Calculated properties

When YNiSb (yttrium nickel antimonide) [No. 216] is calculated with DFT-r2SCAN, the directionally averaged linear thermal expansion coefficient αL at 100 K is 7.8 ppm/K, the directionally averaged linear thermal expansion coefficient αL at 200 K is 10.5 ppm/K, the directionally averaged linear thermal expansion coefficient αL at 300 K is 11.1 ppm/K, the directionally averaged linear thermal expansion coefficient αL at 400 K is 11.3 ppm/K, the directionally averaged linear thermal expansion coefficient αL at 500 K is 11.5 ppm/K and the directionally averaged linear thermal expansion coefficient αL at 700 K is 11.6 ppm/K.

When Sr7ZrB6O18 [No. 148] is calculated with DFT-r2SCAN, the directionally averaged linear thermal expansion coefficient αL at 200 K is 6.2 ppm/K, the directionally averaged linear thermal expansion coefficient αL at 300 K is 7.3 ppm/K, the directionally averaged linear thermal expansion coefficient αL at 400 K is 8.0 ppm/K, the directionally averaged linear thermal expansion coefficient αL at 500 K is 8.4 ppm/K, the directionally averaged linear thermal expansion coefficient αL at 700 K is 8.8 ppm/K and the directionally averaged linear thermal expansion coefficient αL at 1000 K is 9.2 ppm/K.

We ran DFT-r2SCAN on stannite ZnCu2GeSe4 and found that its directionally averaged linear thermal expansion coefficient αL at 100 K is 5.7 ppm/K, its directionally averaged linear thermal expansion coefficient αL at 200 K is 9.2 ppm/K, its directionally averaged linear thermal expansion coefficient αL at 300 K is 10.1 ppm/K, its directionally averaged linear thermal expansion coefficient αL at 400 K is 10.4 ppm/K, its directionally averaged linear thermal expansion coefficient αL at 500 K is 10.6 ppm/K and its directionally averaged linear thermal expansion coefficient αL at 700 K is 10.8 ppm/K.

We ran DFT-r2SCAN on MgCu2GeSe4 [No. 121] and found that its directionally averaged linear thermal expansion coefficient αL at 1000 K is 10.0 ppm/K and its directionally averaged linear thermal expansion coefficient αL at 1300 K is 10.0 ppm/K.